Calculated properties

tetragonal UAsSe (P4/nmm, #129)
functional: DFT (PBEsol)
elastic constant C13: 52.29 GPa
elastic constant C33: 146.0 GPa
elastic constant C44: 56.48 GPa
maximum site-projected spin moment: 2.118 μ_B
Hill-averaged Poisson ratio: 0.277
polycrystalline longitudinal elastic wave velocity v_l: 4.009 km/s
experiment: ordered moment 1.5 μB (ZrSiS type, for U)

rhombohedral Sr2SI2 (R-3m, #166)
functional: PBEsol+D3(BJ)
elastic constant C13: 15.57 GPa
elastic constant C33: 38.58 GPa
elastic constant C44: 13.05 GPa
Hill-averaged Poisson ratio: 0.262

trigonal MgCu2Zn3O6 (P31m, #157)
functional: DFT (r2SCAN)
elastic constant C13: 111.8 GPa
elastic constant C33: 220.5 GPa
elastic constant C44: 11.71 GPa
maximum site-projected spin moment: 0.649 μ_B
Hill-averaged Poisson ratio: 0.427
polycrystalline longitudinal elastic wave velocity v_l: 5.733 km/s

tetragonal MnRu3Al2 (P4/mmm, #123)
functional: DFT (PBEsol)
remark: not the ground state
elastic constant C13: 167.2 GPa
elastic constant C33: 357.1 GPa
elastic constant C44: 149.0 GPa
maximum site-projected spin moment: 2.461 μ_B
element-resolved orbital moment for the most magnetic element: 0.026 μ_B
Hill-averaged Poisson ratio: 0.272

tetragonal Ti2Ir2Co2ZnAl (P-4m2, #115)
functional: DFT (r2SCAN)
elastic constant C13: 169.3 GPa
elastic constant C33: 259.8 GPa
elastic constant C44: 126.2 GPa
maximum site-projected spin moment: 1.094 μ_B
Hill-averaged Poisson ratio: 0.317
polycrystalline longitudinal elastic wave velocity v_l: 5.393 km/s

trigonal Cd2Be2SeTe3 (P3m1, #156)
functional: DFT (PBEsol)
elastic constant C13: 31.36 GPa
elastic constant C33: 115.7 GPa
elastic constant C44: 18.81 GPa
Hill-averaged Poisson ratio: 0.318
polycrystalline longitudinal elastic wave velocity v_l: 3.692 km/s
speed of sound (shear waves, polycrystal): 1.907 km/s

tetragonal BaFeO2H (P4/mmm, #123)
functional: DFT (PBEsol)
elastic constant C13: 79.60 GPa
elastic constant C33: 184.6 GPa
elastic constant C44: 88.54 GPa
maximum site-projected spin moment: 2.509 μ_B
Hill-averaged Poisson ratio: 0.225
polycrystalline longitudinal elastic wave velocity v_l: 6.014 km/s

KYS2 (R-3m)
functional: DFT (PBEsol)
elastic constant C13: 25.57 GPa
elastic constant C33: 76.91 GPa
elastic constant C44: 28.52 GPa
Hill-averaged Poisson ratio: 0.236
polycrystalline longitudinal elastic wave velocity v_l: 5.221 km/s
speed of sound (shear waves, polycrystal): 3.069 km/s

tetragonal Mo2FeGaN (P4/mmm, #123), lattice fixed to that of Cr2FeGaN
functional: DFT (r2SCAN)
remark: doubtful: a control may not isolate what it is meant to, or may not be quite as described
elastic constant C13: 152.3 GPa
elastic constant C33: 350.9 GPa
elastic constant C44: 110.9 GPa
maximum site-projected spin moment: 1.925 μ_B

rhombohedral Rb2K2ZnBi2 (R-3m, #166)
functional: N12
elastic constant C13: 3.37 GPa
elastic constant C33: 27.33 GPa
elastic constant C44: 2.60 GPa
Hill-averaged Poisson ratio: 0.290
polycrystalline longitudinal elastic wave velocity v_l: 2.113 km/s
speed of sound (shear waves, polycrystal): 1.148 km/s

rhombohedral Cs2Rb2KCuSb2 (R-3m, #166)
functional: DFT (PBEsol)
elastic constant C13: 3.03 GPa
elastic constant C33: 41.73 GPa
elastic constant C44: 4.25 GPa
Hill-averaged Poisson ratio: 0.331
polycrystalline longitudinal elastic wave velocity v_l: 2.353 km/s
speed of sound (shear waves, polycrystal): 1.182 km/s

monoclinic Li4CdN2 (C2/m, #12)
functional: DFT (PBEsol)
remark: doubtful: it relaxed to a cell whose proportions differ from the given one's by over 8%
elastic constant C13: 27.74 GPa
elastic constant C33: 220.1 GPa
elastic constant C44: 32.35 GPa
median of the energy distribution of optical transitions: 3.595 eV
Hill-averaged Poisson ratio: 0.239
polycrystalline longitudinal elastic wave velocity v_l: 5.817 km/s

rhombohedral Mg4Co2NiZn (R-3m, #166)
functional: DFT (PBEsol)
elastic constant C13: 36.70 GPa
elastic constant C33: 198.8 GPa
elastic constant C44: 27.60 GPa
maximum site-projected spin moment: 0.165 μ_B
Hill-averaged Poisson ratio: 0.370
polycrystalline longitudinal elastic wave velocity v_l: 5.018 km/s

tetragonal W2MnPd9 (P4/mmm, #123)
functional: DFT (PBEsol)
elastic constant C13: 171.3 GPa
elastic constant C33: 298.4 GPa
elastic constant C44: 108.6 GPa
maximum site-projected spin moment: 4.142 μ_B
Hill-averaged Poisson ratio: 0.321
polycrystalline longitudinal elastic wave velocity v_l: 5.038 km/s

tetragonal Hf2WPt (P4/mmm, #123)
functional: DFT (PBEsol)
elastic constant C13: 140.4 GPa
elastic constant C33: 290.9 GPa
elastic constant C44: 79.55 GPa
Hill-averaged Poisson ratio: 0.335
polycrystalline longitudinal elastic wave velocity v_l: 4.117 km/s
speed of sound (shear waves, polycrystal): 2.052 km/s

tetragonal Mg2CuAlS4 (I-42m, #121)
functional: DFT (PBEsol)
elastic constant C13: 61.36 GPa
elastic constant C33: 95.20 GPa
elastic constant C44: 30.00 GPa
Hill-averaged Poisson ratio: 0.352
polycrystalline longitudinal elastic wave velocity v_l: 6.115 km/s
speed of sound (shear waves, polycrystal): 2.925 km/s

rhombohedral HfInS2 (R-3m, #166)
functional: optB88-vdW
elastic constant C13: 6.46 GPa
elastic constant C33: 80.12 GPa
elastic constant C44: 0.63 GPa
Hill-averaged Poisson ratio: 0.364

trigonal CTi2 (P-3m1, #164)
functional: hybrid DFT (HSE06)
elastic constant C13: 45.85 GPa
elastic constant C33: 292.2 GPa
elastic constant C44: 31.42 GPa
Hill-averaged Poisson ratio: 0.290

hexagonal MnNi5 (P-62m, #189)
functional: DFT (PBEsol)
elastic constant C13: 120.2 GPa
elastic constant C33: 397.2 GPa
elastic constant C44: 74.15 GPa
maximum site-projected spin moment: 2.906 μ_B
Hill-averaged Poisson ratio: 0.305
polycrystalline longitudinal elastic wave velocity v_l: 5.959 km/s

rhombohedral Mg2GaN (R-3m, #166)
functional: BEEF-vdW
elastic constant C13: 15.93 GPa
elastic constant C33: 93.34 GPa
elastic constant C44: 13.63 GPa
Hill-averaged Poisson ratio: 0.269
polycrystalline longitudinal elastic wave velocity v_l: 5.438 km/s
speed of sound (shear waves, polycrystal): 3.059 km/s

tetragonal Ti2SiGeO8 (I-4m2, #119)
functional: DFT (PBEsol)
elastic constant C13: 170.6 GPa
elastic constant C33: 407.7 GPa
elastic constant C44: 95.17 GPa
median of the energy distribution of optical transitions: 5.735 eV
Hill-averaged Poisson ratio: 0.323
polycrystalline longitudinal elastic wave velocity v_l: 8.852 km/s

rhombohedral Bi2S2Se (R3m, #160)
functional: rev-vdW-DF2
elastic constant C13: 21.06 GPa
elastic constant C33: 37.78 GPa
elastic constant C44: 21.70 GPa
Hill-averaged Poisson ratio: 0.241

hexagonal Pd2AsTe (P-6m2, #187)
functional: DFT (PBEsol)
elastic constant C13: 102.0 GPa
elastic constant C33: 180.8 GPa
elastic constant C44: 23.11 GPa
Hill-averaged Poisson ratio: 0.417
polycrystalline longitudinal elastic wave velocity v_l: 4.178 km/s
speed of sound (shear waves, polycrystal): 1.579 km/s

tetragonal ScMnPb (P4/nmm, #129)
functional: DFT (LDA)
elastic constant C13: 67.76 GPa
elastic constant C33: 150.4 GPa
elastic constant C44: 21.85 GPa
maximum site-projected spin moment: 2.173 μ_B
MAE per atom (> 0 for easy axis): 1.064 meV atom⁻¹
volumetric magnetocrystalline anisotropy K_mc (positive for easy axis, negative for easy plane): 9.016 MJ/m³

trigonal Na2BeSnP2 (P3m1, #156)
functional: N12
elastic constant C13: 11.69 GPa
elastic constant C33: 59.21 GPa
elastic constant C44: 6.75 GPa
Hill-averaged Poisson ratio: 0.281

AlB6As7 (R3)
functional: GFN1-xTB (tight binding)
elastic constant C13: 59.66 GPa
elastic constant C33: 300.6 GPa
elastic constant C44: 88.95 GPa
Hill-averaged Poisson ratio: 0.210
empirically estimated Vickers hardness: 14.93 GPa
polycrystalline longitudinal elastic wave velocity v_l: 7.204 km/s

tetragonal MnPt3Ni12 (P4/mmm, #123)
functional: DFT (r2SCAN)
elastic constant C13: 168.0 GPa
elastic constant C33: 292.6 GPa
elastic constant C44: 125.0 GPa
maximum site-projected spin moment: 3.695 μ_B
Hill-averaged Poisson ratio: 0.302
polycrystalline longitudinal elastic wave velocity v_l: 5.360 km/s

La2Rh4FeSb3 (P-4m2), on the lattice of La2Rh4FeAs3
functional: DFT (r2SCAN)
elastic constant C13: 208.5 GPa
elastic constant C33: 313.1 GPa
elastic constant C44: 71.78 GPa
maximum site-projected spin moment: 3.016 μ_B
Hill-averaged Poisson ratio: 0.375
polycrystalline longitudinal elastic wave velocity v_l: 5.527 km/s

LaCuO2 (P63/mmc)
functional: DFT (PBEsol)
elastic constant C13: 80.81 GPa
elastic constant C33: 207.5 GPa
elastic constant C44: 9.98 GPa
Hill-averaged Poisson ratio: 0.390

tetragonal V2FePt9 (P4/mmm, #123)
functional: DFT (r2SCAN)
elastic constant C13: 202.8 GPa
elastic constant C33: 355.1 GPa
elastic constant C44: 129.9 GPa
maximum site-projected spin moment: 3.627 μ_B
Hill-averaged Poisson ratio: 0.315
polycrystalline longitudinal elastic wave velocity v_l: 4.692 km/s

tetragonal YCo2P2 (I4/mmm, #139)
functional: DFT (r2SCAN)
elastic constant C13: 95.87 GPa
elastic constant C33: 241.3 GPa
elastic constant C44: 126.4 GPa
maximum site-projected spin moment: 0.855 μ_B
element-resolved orbital moment for the most magnetic element: 0.029 μ_B
Hill-averaged Poisson ratio: 0.210

tetragonal CsLi2Cl3 (P-4m2, #115)
functional: DFT (LDA)
elastic constant C13: 24.29 GPa
elastic constant C33: 33.03 GPa
elastic constant C44: 17.08 GPa
Hill-averaged Poisson ratio: 0.316
polycrystalline longitudinal elastic wave velocity v_l: 3.793 km/s
speed of sound (shear waves, polycrystal): 1.969 km/s